Calculated properties

According to PET-OMAD-S (machine-learned potential), HfZrTi2Si4 in Pmmm (at 3 GPa) has a volume of 15.3 Å^3/atom.
At the PBEsol level, CdPbTe2 in C2/m, #12 (-1.5% biaxial strain parallel to (001)) shows an energy relative to the unstrained structure of 3.472 meV/atom and an average in-plane normal stress (+ tensile, − compressive) of -1.222 GPa.